Relaxed structures from a DFT study of AlH(CH3)2 adsorbed on Al-terminated θ-CuAl2(001) precovered with 2.2 dmap per nm²

They can include metastable forms and reference structures, such as a clean host or a free molecule. Learned potentials proposed many of the starting structures, and made any amorphous part.

A slab (Al81C22Cu30H55N4O4), relaxed in rev-vdW-DF2 with the first 60 atoms held:
196
Lattice="13.5152 0 0 0 13.5152 0 0 0 32.5" pbc="T T F"
Al 2.275 0.068 6
Al 5.474 0.428 6
Al 13.447 2.275 6
Al 3.131 2.635 6
Al 7.681 2.771 6
Al 10.88 3.131 6
Al 5.338 4.978 6
Al 8.537 5.338 6
Al 13.087 5.474 6
Al 2.771 5.834 6
Al 10.744 7.681 6
Al 0.428 8.041 6
Al 4.978 8.177 6
Al 8.177 8.537 6
Al 2.635 10.384 6
Al 5.834 10.744 6
Al 10.384 10.88 6
Al 0.068 11.24 6
Al 8.041 13.087 6
Al 11.24 13.447 6
Cu 0 0 7.218
Cu 9.461 1.352 7.218
Cu 5.406 2.703 7.218
Cu 1.352 4.055 7.218
Cu 10.812 5.406 7.218
Cu 6.758 6.758 7.218
Cu 2.703 8.109 7.218
Cu 12.164 9.461 7.218
Cu 8.109 10.812 7.218
Cu 4.055 12.164 7.218
Al 3.987 0.924 8.435
Al 7.186 1.284 8.435
Al 11.736 1.419 8.435
Al 1.419 1.779 8.435
Al 9.393 3.627 8.435
Al 12.591 3.987 8.435
Al 3.627 4.122 8.435
Al 6.826 4.482 8.435
Al 1.284 6.33 8.435
Al 4.482 6.69 8.435
Al 9.033 6.826 8.435
Al 12.232 7.186 8.435
Al 6.69 9.033 8.435
Al 9.889 9.393 8.435
Al 0.924 9.529 8.435
Al 4.122 9.889 8.435
Al 12.096 11.736 8.435
Al 1.779 12.096 8.435
Al 6.33 12.232 8.435
Al 9.529 12.591 8.435
Cu 0 0 9.653
Cu 9.461 1.352 9.653
Cu 5.406 2.703 9.653
Cu 1.352 4.055 9.653
Cu 10.812 5.406 9.653
Cu 6.758 6.758 9.653
Cu 2.703 8.109 9.653
Cu 12.164 9.461 9.653
Cu 8.109 10.812 9.653
Cu 4.055 12.164 9.653
Al 8.519 5.278 10.723
Al 5.796 10.704 10.745
Al 10.414 10.937 10.703
Al 2.249 0.032 10.845
Al 5.515 0.431 10.789
Al 13.461 2.254 10.811
Al 3.096 2.587 10.757
Al 7.682 2.719 10.815
Al 10.93 3.1 10.772
Al 5.308 4.984 10.772
Al 13.124 5.487 10.788
Al 2.74 5.841 10.815
Al 10.698 7.727 10.797
Al 0.457 8.026 10.779
Al 4.958 8.191 10.79
Al 8.194 8.565 10.84
Al 2.604 10.407 10.752
Al 8.054 13.104 10.836
Al 11.256 13.441 10.79
Al 0.054 11.25 10.856
Cu 10.874 5.449 12.122
Cu 6.806 6.826 12.115
Cu 2.693 8.044 12.144
Cu 12.23 9.471 12.139
Cu 8.108 10.824 12.131
Cu 4.034 12.219 12.148
Cu 9.446 1.335 12.162
Cu 5.5 2.657 12.156
Cu 1.353 4.105 12.152
Cu 0.011 13.438 12.178
Al 12.464 7.152 12.839
Al 1.068 9.71 12.95
Al 6.356 12.359 12.87
Al 3.837 1.038 12.958
Al 9.404 3.703 12.955
Al 12.555 3.815 12.997
Al 3.7 4.099 12.969
Al 6.908 4.541 13.003
Al 4.556 6.609 13.012
Al 9.075 6.859 12.981
Al 6.458 9.147 12.984
Al 10.005 9.58 13.046
Al 9.803 12.496 12.976
Al 11.731 1.338 13.118
Al 1.346 1.818 13.132
Al 3.977 9.96 13.131
Al 1.843 12.198 13.399
Al 7.403 1.73 13.506
Al 1.816 6.144 13.526
Al 12.289 11.625 13.485
O 6.799 0.033 14.247
O 0.098 6.683 14.237
O 9.527 8.197 14.288
H 7.926 9.123 15.23
O 12.653 11.387 15.208
H 0.415 0.392 15.522
H 7.828 6.615 15.485
H 11.206 6.895 15.464
C 8.827 8.54 15.518
C 13.349 6.744 15.649
H 6.217 11.229 15.611
H 3.916 12.707 15.629
H 2.925 0.676 15.728
N 7.627 2.112 15.711
H 9.714 2.473 15.749
H 11.797 5.228 15.676
N 2.212 6.102 15.729
H 3.697 7.601 15.664
H 2.041 8.219 15.728
H 7.968 11.564 15.673
N 1.843 12.372 15.689
C 6.735 13.337 15.668
H 5.5 2.235 15.813
H 6.356 3.787 15.798
H 8.691 3.938 15.75
H 4.139 5.245 15.792
H 10.039 10.315 15.85
H 11.483 0.262 15.904
H 2.796 4.078 15.92
H 1.155 10.391 15.942
H 2.934 10.588 15.921
H 5.728 0.121 16.013
H 8.778 0.385 15.991
C 11.946 6.275 15.986
H 13.467 7.797 15.972
C 6.985 11.889 16.047
C 8.789 2.918 16.145
H 0.619 4.8 16.096
C 2.709 7.441 16.117
C 3.026 13.158 16.091
C 6.387 2.761 16.193
C 3.146 5.074 16.23
C 8.389 7.25 16.217
C 0.621 13.062 16.203
C 7.774 0.749 16.268
C 0.874 5.853 16.305
C 1.987 11.024 16.276
C 12.89 12.172 16.335
H 6.206 8.747 16.423
C 9.733 9.4 16.383
H 9.29 6.691 16.515
H 5.678 7.054 16.618
H 10.649 8.853 16.652
C 11.693 13.055 16.711
H 10.802 12.425 16.85
H 11.775 6.362 17.071
C 6.232 7.887 17.107
H 6.959 11.773 17.143
H 2.783 7.521 17.219
H 13.063 11.482 17.191
H 3.133 13.155 17.194
H 0.849 13.479 17.205
H 6.368 2.787 17.3
H 8.835 2.948 17.251
H 3.207 5.124 17.335
H 9.204 9.677 17.307
H 7.694 0.772 17.373
H 0.887 6.005 17.403
N 7.602 7.504 17.422
H 2.006 11.087 17.382
H 11.882 0.097 17.644
H 7.136 5.451 17.831
H 5.7 8.161 18.032
C 7.602 6.347 18.304
H 8.633 6.09 18.588
H 7.036 6.578 19.219
H 9.098 6.095 21.294
H 9.15 7.841 21.49
H 5.951 6.739 22.035
C 9.014 6.897 22.045
H 9.86 6.804 22.742
Al 7.267 6.887 22.937
C 7.054 7.09 24.875
H 6.568 8.052 25.11
H 6.395 6.311 25.291
H 8.005 7.059 25.426

A slab (Al81C22Cu30H55N4O4), relaxed in rev-vdW-DF2 with the first 60 atoms held:
196
Lattice="13.5152 0 0 0 13.5152 0 0 0 32.5" pbc="T T F"
Al 2.275 0.068 6
Al 5.474 0.428 6
Al 13.447 2.275 6
Al 3.131 2.635 6
Al 7.681 2.771 6
Al 10.88 3.131 6
Al 5.338 4.978 6
Al 8.537 5.338 6
Al 13.087 5.474 6
Al 2.771 5.834 6
Al 10.744 7.681 6
Al 0.428 8.041 6
Al 4.978 8.177 6
Al 8.177 8.537 6
Al 2.635 10.384 6
Al 5.834 10.744 6
Al 10.384 10.88 6
Al 0.068 11.24 6
Al 8.041 13.087 6
Al 11.24 13.447 6
Cu 0 0 7.218
Cu 9.461 1.352 7.218
Cu 5.406 2.703 7.218
Cu 1.352 4.055 7.218
Cu 10.812 5.406 7.218
Cu 6.758 6.758 7.218
Cu 2.703 8.109 7.218
Cu 12.164 9.461 7.218
Cu 8.109 10.812 7.218
Cu 4.055 12.164 7.218
Al 3.987 0.924 8.435
Al 7.186 1.284 8.435
Al 11.736 1.419 8.435
Al 1.419 1.779 8.435
Al 9.393 3.627 8.435
Al 12.591 3.987 8.435
Al 3.627 4.122 8.435
Al 6.826 4.482 8.435
Al 1.284 6.33 8.435
Al 4.482 6.69 8.435
Al 9.033 6.826 8.435
Al 12.232 7.186 8.435
Al 6.69 9.033 8.435
Al 9.889 9.393 8.435
Al 0.924 9.529 8.435
Al 4.122 9.889 8.435
Al 12.096 11.736 8.435
Al 1.779 12.096 8.435
Al 6.33 12.232 8.435
Al 9.529 12.591 8.435
Cu 0 0 9.653
Cu 9.461 1.352 9.653
Cu 5.406 2.703 9.653
Cu 1.352 4.055 9.653
Cu 10.812 5.406 9.653
Cu 6.758 6.758 9.653
Cu 2.703 8.109 9.653
Cu 12.164 9.461 9.653
Cu 8.109 10.812 9.653
Cu 4.055 12.164 9.653
Al 8.515 5.269 10.723
Al 5.794 10.705 10.75
Al 10.413 10.941 10.702
Al 2.249 0.028 10.848
Al 5.515 0.432 10.785
Al 13.459 2.254 10.811
Al 3.095 2.582 10.754
Al 7.679 2.708 10.828
Al 10.928 3.1 10.775
Al 5.309 4.984 10.772
Al 13.125 5.486 10.788
Al 2.742 5.839 10.811
Al 10.697 7.727 10.793
Al 0.457 8.025 10.775
Al 4.959 8.193 10.791
Al 8.192 8.566 10.84
Al 2.606 10.406 10.753
Al 8.057 13.107 10.833
Al 11.256 13.441 10.791
Al 0.057 11.249 10.854
Cu 1.353 4.098 12.149
Cu 10.876 5.449 12.121
Cu 6.804 6.829 12.121
Cu 2.691 8.04 12.143
Cu 12.228 9.471 12.135
Cu 8.106 10.827 12.129
Cu 4.037 12.218 12.15
Cu 9.447 1.339 12.168
Cu 5.502 2.657 12.16
Cu 0.012 13.435 12.176
Al 12.467 7.155 12.835
Al 1.065 9.706 12.948
Al 6.362 12.375 12.866
Al 3.839 1.037 12.96
Al 9.405 3.709 12.963
Al 12.555 3.816 13.003
Al 3.7 4.097 12.961
Al 6.903 4.547 13.013
Al 4.551 6.607 13.01
Al 9.08 6.863 12.973
Al 6.455 9.152 12.987
Al 10.004 9.587 13.043
Al 9.8 12.499 12.978
Al 11.74 1.338 13.113
Al 1.347 1.813 13.13
Al 3.971 9.957 13.131
Al 1.844 12.192 13.402
Al 7.408 1.746 13.528
Al 1.815 6.133 13.521
Al 12.285 11.623 13.481
O 6.81 0.042 14.245
O 0.1 6.688 14.232
O 9.53 8.206 14.281
H 7.89 9.066 15.223
O 12.646 11.381 15.205
H 0.411 0.383 15.523
H 7.961 6.537 15.483
H 11.222 6.983 15.463
C 8.819 8.529 15.51
C 13.358 6.765 15.644
H 6.111 11.265 15.592
H 3.907 12.69 15.64
H 2.919 0.662 15.732
N 7.63 2.109 15.733
H 11.759 5.3 15.688
N 2.2 6.058 15.725
H 3.734 7.504 15.68
H 2.099 8.179 15.728
H 7.865 11.549 15.74
N 1.835 12.361 15.696
C 6.687 13.359 15.665
H 5.508 2.301 15.836
H 9.727 2.404 15.779
H 6.414 3.825 15.839
H 8.751 3.9 15.771
H 4.097 5.139 15.775
H 9.939 10.365 15.824
H 11.479 0.262 15.9
H 2.717 4.015 15.894
H 1.143 10.381 15.944
H 2.921 10.574 15.927
H 5.679 0.179 15.97
H 8.733 0.354 16.04
C 11.943 6.345 15.988
H 13.511 7.816 15.962
H 0.571 4.799 16.087
C 2.736 7.378 16.123
C 6.875 11.906 16.062
C 3.018 13.145 16.098
C 6.411 2.794 16.222
C 8.815 2.879 16.17
C 3.1 4.995 16.214
C 8.445 7.226 16.221
C 0.612 13.053 16.205
C 7.732 0.742 16.295
C 0.856 5.844 16.3
H 6.112 8.491 16.273
C 1.975 11.011 16.281
C 12.88 12.166 16.333
C 9.687 9.437 16.364
H 5.772 6.756 16.508
H 9.369 6.737 16.565
H 10.635 8.941 16.625
C 11.684 13.052 16.705
H 10.79 12.425 16.839
C 6.202 7.664 16.992
H 11.777 6.447 17.074
H 2.801 7.452 17.226
H 13.048 11.476 17.19
H 6.791 11.799 17.156
H 3.125 13.147 17.202
H 0.838 13.47 17.208
H 6.393 2.805 17.329
H 8.857 2.911 17.277
H 3.164 5.03 17.319
H 9.153 9.692 17.291
H 7.628 0.767 17.398
H 0.872 5.992 17.397
N 7.589 7.456 17.382
H 1.993 11.071 17.387
H 11.869 0.09 17.641
H 7.334 5.394 17.931
H 5.598 7.907 17.88
C 7.688 6.368 18.343
H 8.733 6.246 18.666
H 7.077 6.601 19.228
H 7.571 1.34 20.429
Al 7.938 1.599 21.971
H 7.579 4.123 22.268
H 10.083 0.287 22.442
H 6.147 3.249 22.799
C 7.25 3.226 22.821
H 8.687 12.789 22.788
C 9.076 0.299 22.894
H 7.564 3.344 23.867
H 9.199 0.506 23.967

A slab (Al80C20Cu30H48N4O4), relaxed in rev-vdW-DF2 with the first 60 atoms held:
186
Lattice="13.5152 0 0 0 13.5152 0 0 0 27.5" pbc="T T F"
Al 2.275 0.068 6
Al 5.474 0.428 6
Al 13.447 2.275 6
Al 3.131 2.635 6
Al 7.681 2.771 6
Al 10.88 3.131 6
Al 5.338 4.978 6
Al 8.537 5.338 6
Al 13.087 5.474 6
Al 2.771 5.834 6
Al 10.744 7.681 6
Al 0.428 8.041 6
Al 4.978 8.177 6
Al 8.177 8.537 6
Al 2.635 10.384 6
Al 5.834 10.744 6
Al 10.384 10.88 6
Al 0.068 11.24 6
Al 8.041 13.087 6
Al 11.24 13.447 6
Cu 0 0 7.218
Cu 9.461 1.352 7.218
Cu 5.406 2.703 7.218
Cu 1.352 4.055 7.218
Cu 10.812 5.406 7.218
Cu 6.758 6.758 7.218
Cu 2.703 8.109 7.218
Cu 12.164 9.461 7.218
Cu 8.109 10.812 7.218
Cu 4.055 12.164 7.218
Al 3.987 0.924 8.435
Al 7.186 1.284 8.435
Al 11.736 1.419 8.435
Al 1.419 1.779 8.435
Al 9.393 3.627 8.435
Al 12.591 3.987 8.435
Al 3.627 4.122 8.435
Al 6.826 4.482 8.435
Al 1.284 6.33 8.435
Al 4.482 6.69 8.435
Al 9.033 6.826 8.435
Al 12.232 7.186 8.435
Al 6.69 9.033 8.435
Al 9.889 9.393 8.435
Al 0.924 9.529 8.435
Al 4.122 9.889 8.435
Al 12.096 11.736 8.435
Al 1.779 12.096 8.435
Al 6.33 12.232 8.435
Al 9.529 12.591 8.435
Cu 0 0 9.653
Cu 9.461 1.352 9.653
Cu 5.406 2.703 9.653
Cu 1.352 4.055 9.653
Cu 10.812 5.406 9.653
Cu 6.758 6.758 9.653
Cu 2.703 8.109 9.653
Cu 12.164 9.461 9.653
Cu 8.109 10.812 9.653
Cu 4.055 12.164 9.653
Al 8.512 5.243 10.708
Al 0.144 11.222 10.717
Al 7.991 13.091 10.735
Al 2.276 0.084 10.815
Al 5.477 0.407 10.798
Al 13.445 2.275 10.793
Al 3.111 2.603 10.79
Al 10.914 3.104 10.773
Al 5.305 4.986 10.775
Al 13.125 5.471 10.788
Al 2.733 5.844 10.817
Al 10.668 7.681 10.773
Al 0.436 8.01 10.778
Al 4.97 8.248 10.751
Al 8.165 8.524 10.82
Al 2.656 10.387 10.805
Al 10.39 10.941 10.794
Al 7.688 2.719 10.867
Al 5.835 10.804 10.87
Al 11.235 13.476 10.882
Cu 5.448 2.664 12.12
Cu 10.867 5.394 12.092
Cu 6.785 6.745 12.093
Cu 12.132 9.41 12.14
Cu 4.089 12.186 12.146
Cu 13.474 0.043 12.154
Cu 9.468 1.322 12.15
Cu 1.37 4.096 12.159
Cu 2.653 8.069 12.155
Cu 8.076 10.767 12.166
Al 12.423 7.103 12.835
Al 12.142 11.696 12.917
Al 7.108 1.002 13.013
Al 12.566 3.802 12.966
Al 3.719 4.125 12.987
Al 4.528 6.641 12.977
Al 6.442 9.04 12.953
Al 9.82 9.257 12.964
Al 0.957 9.687 12.989
Al 3.928 0.956 13.065
Al 1.442 1.79 13.097
Al 9.413 3.627 13.059
Al 6.899 4.447 13.06
Al 9.006 6.561 13.051
Al 4.008 9.923 13.142
Al 1.794 12.163 13.125
Al 9.394 12.579 13.071
Al 11.658 1.401 13.326
Al 1.799 6.141 13.529
Al 6.288 11.996 13.522
O 0.082 6.695 14.226
O 10.872 12.117 14.249
O 9.348 7.947 14.318
H 7.399 8.172 15.009
O 6.265 11.752 15.284
C 8.42 8.08 15.442
H 9.378 0.665 15.546
H 8.294 5.924 15.541
H 11.359 7.56 15.514
H 4.348 13.463 15.455
N 11.457 1.137 15.599
C 13.454 7.034 15.615
H 3.919 7.304 15.632
H 8.662 10.216 15.646
H 12.983 13.224 15.627
N 2.2 6.084 15.733
H 11.375 9.973 15.71
H 12.907 10.874 15.69
C 11.129 12.127 15.67
H 6.802 0.157 15.834
H 9.759 2.377 15.773
H 3.956 4.909 15.78
H 0.267 8.085 15.752
H 2.402 8.207 15.757
H 13.36 2.023 15.894
H 4.82 2.35 15.901
H 11.99 3.163 15.867
H 2.435 3.985 15.894
H 11.668 5.857 15.923
C 10.066 1.357 16.049
C 12.021 6.89 16.079
C 2.932 7.314 16.114
C 11.879 10.868 16.093
C 11.971 13.339 16.053
C 12.317 2.173 16.213
C 2.948 4.904 16.215
H 0.448 5.06 16.249
C 8.51 6.776 16.237
H 10.146 12.16 16.172
C 6.242 12.794 16.236
H 5.939 6.011 16.325
C 8.707 9.31 16.27
C 0.858 6.079 16.351
C 4.785 13.221 16.46
H 9.547 6.652 16.584
H 6.008 7.783 16.589
H 2.606 1.284 16.709
H 6.288 1.947 16.837
H 9.685 9.233 16.769
H 4.229 12.343 16.835
C 5.196 2.051 16.909
C 6.236 6.809 17.047
H 7.938 9.407 17.049
H 9.988 1.232 17.147
H 11.941 7.142 17.149
H 3.054 7.362 17.212
H 11.933 10.805 17.191
H 12.063 13.347 17.159
H 12.253 2.115 17.316
H 3.021 4.923 17.319
N 4.586 0.816 17.388
H 0.923 6.329 17.428
N 7.643 6.726 17.407
H 7.969 12.103 17.352
C 6.91 12.345 17.529
C 3.166 1.014 17.637
H 4.979 2.864 17.619
H 7.689 4.587 17.589
H 6.413 11.44 17.914
H 2.726 0.09 18.041
H 5.621 6.708 17.953
C 7.909 5.513 18.17
H 6.841 13.132 18.296
H 3.024 1.82 18.374
H 8.967 5.487 18.47
H 7.29 5.504 19.079
